First-principles data

[HSE06] Cs2SeS2 (space group No. 36), uniaxial ε_[001] = -3%, ε_⊥ = 0: electron effective mass = 0.61 m_e
[r2SCAN] ZrMg2SiO6 (space group No. 146): electron effective mass = 1.74 m_e
[WC] Lu4Cu4Se7S (space group No. 44): electron effective mass = 0.25 m_e
[r2SCAN] Rb2PdH6 (space group Fm-3m), -1% biaxial strain in the (001) plane (remark: doubtful): electron effective mass = 0.69 m_e